DFT results

Formula	Symmetry	Method	Theoretical energy gap [eV]
HfGeS₄	C2/m, #12	HSE	2.14